Calculated properties

diamond cubic Si (Fd-3m), interstitial Re, charge +1, atom: Re with 10 Si at 2.43 to 2.74 Å, part of the defect
functional: PBEsol ΔSCF on r²SCAN geometries
remark: such values missed their lab check, which had only other elements; one k-point can split like atoms by about 0.3 eV; the frozen core may make Re's shifts too large; less sure, as charge may have moved towards the hole
Re 4f core-level binding energy shift relative to substitutional Re on the Si site in charge state -1: 1.76 eV